Calculated properties

## benzaldehyde adsorbed on hydroxylated monoclinic HfO2(-111), with 2.3 terminal OH and 2.3 bridging OH per nm², coverage 0.76 per nm², intact
ωB97M-V//r²SCAN+rVV10 results
remark: not checked against measurements
adsorption energy (negative if bound): -1.49 eV

## Al/Ni-terminated NiAl(110): AlH3(N(CH3)3)* -> AlH2(N(CH3)3)* + H*
RPBE//rev-vdW-DF2 results
remark: this method puts whole depositions too far uphill
reaction energy (each species adsorbed separately): -0.11 eV

## gas-phase reaction Bi(NEtMe)3 → BiH(NEtMe)2 + MeN=CHMe
CCSD(T)//PBE0-D3(BJ) results
remark: not checked against measurements
activation enthalpy at 298 K (one step): 192.9 kJ/mol

## interstitial H in amorphous InGaZnO4
r²SCAN + transition-state theory results
remark: a learned potential made the glass; the activation energy is too high, to judge by measurements
standard deviation over samples of the activation energy of the defect's diffusivity (charge +1, 100 to 400 °C): 0.11 eV

## wurtzite GaN alloyed with Lu at 8.33% of the cation sites, (0001) film at +2% biaxial strain, one quasi-random Ga44Lu4N48 cell
DFT (PBEsol) results
remark: not checked against measurements
static permittivity perpendicular to c (at fixed strain): 11.06
static permittivity along c (at fixed strain): 12.35

## the reaction Al(N(CH3)2)2(Cp)* → Al(N(CH3)2)(Cp)* + N(CH3)2* on Al-terminated θ-CuAl2(001)
r²SCAN+rVV10//rev-vdW-DF2 results
remark: this method puts whole depositions too far uphill
reaction energy (each species adsorbed separately): -0.04 eV

## Sc in place of Li at the 180° domain wall on (11-20) in R3c LiNbO3, the Y wall, charge +2, defect at (0.25, 0.25, 0.25) of the non-polar parent's rhombohedral cell, one defect per 82 Å² of wall
r²SCAN+rVV10 results
remark: not checked against measurements; uncorrected for its images' field, which can attract the wall
barrier for the wall to step through the defect (easier direction): 0.613 eV
barrier for the wall to step through the defect (harder direction): 0.654 eV
highest overall climb for the wall to pass the defect (easier direction): 0.720 eV
highest overall climb for the wall to pass the defect (harder direction): 0.730 eV

## amorphous In-Ga-O with In:Ga = 1:2, In atom (neighbours O at 2.03, 2.07, 2.09 and 2.13 Å; nearest metal Ga at 3.00 Å; 2.09 Å from the defect) at an O vacancy (charge +1; the missing O was bonded to 2 In and 2 Ga; nearest metals Ga at 1.8 Å, In at 2.1 Å, In at 2.2 Å, Ga at 2.5 Å and Ga at 3.8 Å)
LAK on r²SCAN geometries results
remark: not checked against measurements; a learned potential made the glass; the isotropic part lacks core polarization; this form is never the stable one in HSE06
isotropic ¹¹⁵In hyperfine coupling: 219 MHz
principal ¹¹⁵In hyperfine value (smallest in size): 196 MHz
principal ¹¹⁵In hyperfine value (middle in size): 203 MHz
principal ¹¹⁵In hyperfine value (largest in size): 259 MHz